a-HfO2 (6.7 OH/nm²), S atom (bonded to H and C, and to Hf of the surface) of intact adsorbed BuSH, 0.84 nm⁻² coverage by PBEsol ΔSCF on r²SCAN+rVV10 geometries (remark: not checked against measurements; one small patch, and a learned potential made the glass) → core-level S 2p3/2 binding-energy shift (relative to S bonded to H and C in gaseous BuSH) -0.96 eV
Mo(110) slab with a p(2×1) array of O adatoms in threefold-coordinated hollows (½ monolayer), S atom (in CH3O3S; bonded to 3 O and C) of reacted MeSO3H (split into CH3O3S (on Mo) and H (on O)), 0.89 nm⁻² coverage by RPBE ΔSCF on r²SCAN+rVV10 geometries (remark: not checked against measurements; other products may be lower) → core-level S 2p3/2 binding-energy shift (relative to S bonded to 3 O and C in gaseous MeSO3H, after adding the adsorbate-free surface's work function) -1.23 eV
clean (10-10) surface of GaN, S atom (in C2H5S; bonded to C, and to Ga of the surface) of reacted EtSH (split into C2H5S (on Ga) and H (on N)), 1.01 nm⁻² coverage by PBEsol ΔSCF on r²SCAN+rVV10 geometries (remark: not checked against measurements; other products may be lower) → S 2p3/2 core-level shift relative to S bonded to H and C in gas-phase ethanethiol -2.58 eV
bare NiSi(010), in the setting Pnma, whose b is the shortest axis, S atom (bonded to 2 C, and to Si of the surface) of intact adsorbed thiophene, coverage 0.89 per nm² by RPBE ΔSCF on r²SCAN+rVV10 geometries (remark: not checked against measurements; the thin slab distorts; the surface is metastable, as it has a lower form) → core-level S 2p3/2 binding-energy shift (relative to S bonded to 2 C in gaseous thiophene, after adding the adsorbate-free surface's work function) -1.63 eV
hydroxylated cubic bixbyite In2O3(111) (3.4 bridging OH/nm²), S atom (in CH3O3S; bonded to 3 O and C) of the adsorbed product of the step OH* + MeSO3H → O3SMe* + H2O, 0.56 nm⁻² coverage by PBEsol ΔSCF on r²SCAN+rVV10 geometries (remark: not checked against measurements; the product may have lower forms) → S 2p3/2 BE shift relative to S coordinated to 3 O and one C in methanesulfonic acid (MSA) vapor -1.66 eV
hydroxyl-covered monoclinic ZrO2(-111) with a bridging OH density of 4.5 × 10¹⁴ cm⁻², S atom (in C2H5S; bonded to C, and to Zr of the surface; accepting 2 H bonds from O) of reacted EtSH (split into C2H5S (on Zr) and H (on O)), 0.75 nm⁻² coverage by HSE06 ΔSCF on r²SCAN+rVV10 geometries (remark: not checked against measurements; other products may be lower) → S 2p3/2 core-level shift relative to S bonded to H and C in gas-phase ethanethiol -3.17 eV
bare Si(100) slab with p(2×2) dimer buckling, S atom (bonded to 2 O) of intact adsorbed SO2, 0.85 nm⁻² coverage by HSE06 ΔSCF on r²SCAN+rVV10 geometries (remark: not checked against measurements; less sure, as electrons probably drifted into a level that the hole pulls down) → S 2p3/2 chemical shift referenced to the sulfur atom bonded to 2 O in the free SO2 molecule -5.36 eV
bare Ir(111), S atom (in F3S; bonded to 3 F, and to 3 Ir of the surface) of reacted SF4 (split into F3S (on Ir) and F (on Ir)), coverage 0.98 per nm² by r²SCAN ΔSCF on r²SCAN+rVV10 geometries (remark: not checked against measurements; other products may be lower) → S 2p3/2 binding energy shift relative to S bonded to 4 F in gas-phase SF4, with the work function of the adsorbate-free surface added -5.72 eV, initial-state S 2p3/2 CLS vs S bonded to 4 F in SF4(g), after adding Φ of the adsorbate-free surface -0.99 eV, screening contribution to the S 2p3/2 binding energy shift with respect to S bound to 4 F in gaseous SF4, with the work function of the adsorbate-free surface added -4.73 eV